Computed values

In₂SbSe (space group P4/mmm, No. 123), point defect Sn_In (next to 2 Sb and 4 Se), 1 in 16 by PET-MAD-S 1.6 (machine-learned potential) → substitution energy E_sub 0.3 eV
In₆GaP₄As₃ (space group Cm, No. 8), point defect S_As (next to 4 In), 1 in 9 by DFT-r2SCAN → substitution energy E_sub 0.1 eV
CaYPd5Ge2 (space group P4/mmm), As substituting for Ge, 1 in 8 by OFR2 (remark: doubtful: it includes the strain energy of another functional's geometry) → substitution energy E_sub -0.2 eV
RbTlIn2I4 (space group P2/m), Hg substituting for Tl, 1 in 4 by PET-OMAD-S (machine-learned potential) → substitution energy E_sub 0.8 eV
Y₂GaTe (space group C2/c, No. 15), point defect Si_Ga, 1 in 10 by DFT-HSE06 → substitution energy E_sub -0.3 eV
KGa3 (space group F222), Sn substituting for Ga (5-fold site), 1 in 18 by DFT-HSE06 (remark: doubtful: it includes the strain energy of another functional's geometry) → substitution energy E_sub 0.7 eV
L12 FePt₃ (space group Pm3̄m, No. 221), point defect Sc_Fe, 1 in 8 by r2SCAN+rVV10 (remark: not the ground state; doubtful: it includes the strain energy of another functional's geometry) → substitution energy E_sub -3.3 eV
Ca3Ag2Zn2P4 (space group P-3m1), Na substituting for Ca (next to 3 Ag, 6 P and 3 Zn), 1 in 9 by vdW-DF-cx (remark: doubtful: it includes the strain energy of another functional's geometry) → substitution energy E_sub 1.7 eV
WRh₃ (space group P6₃/mmc, No. 194), point defect In_W, 1 in 6 by DFT-r2SCAN → substitution energy E_sub 0.1 eV
Hg2SeTe (space group P-4m2), Br substituting for Se, 1 in 8 by PBEsol+D3(BJ) (remark: doubtful: it includes the strain energy of another functional's geometry) → substitution energy E_sub 0.0 eV
SrV3O7 (space group Pmmn), Fe substituting for V (10-fold site), 1 in 12 by r2SCAN+rVV10 → substitution energy E_sub 4.0 eV
Hf5S6Se2Te2 (space group Cm), V substituting for Hf (next to 4 S, 1 Se and 1 Te), 1 in 10 by rVV10 (remark: doubtful: it relaxed to a cell whose proportions differ from the given one's by over 8%) → substitution energy E_sub 2.3 eV